{"formula": "CsCaSbBr6", "sg": "P312, no. 149", "xc": "DFT (PBEsol)", "bulk modulus [GPa]": 11}
{"formula": "B4PAsSb2", "sg": "Pmm2, no. 25", "xc": "DFT (PBEsol)", "elastic Debye temperature [K]": 586.4}
{"formula": "SrCaNBr", "sg": "P63mc, no. 186", "case": "lattice fixed to that of SrCaNI", "xc": "DFT (r2SCAN)", "static dielectric constant": 18}
{"formula": "CsKBaMnBr6", "sg": "P3m1, no. 156", "xc": "DFT (r2SCAN)", "electron effective mass [m_e]": 1.36}